Simulation summary

According to HSE, a tin dopant on a gallium site neighboring antisite arsenic on the gallium sublattice in zinc-blende gallium arsenide (No. 216) (charge 0, spin 1/2, about Cs symmetry, nucleus: As with 3 Ga at 2.44 to 2.45 Å and 1 As at 2.51 Å, 2.51 Å from the atom with the most spin) has a ⁷⁵As nuclear quadrupole coupling constant of 50.7 MHz, an asymmetry of the EFG tensor of 0.25, a Voronoi spin population of the atom of 0.106 electrons, a PAW-sphere s spin population of the atom of 0.005 electrons, a PAW-sphere p spin population of the atom of 0.048 electrons and a d-projected spin magnetization within the atom's PAW sphere of 0.001 electrons.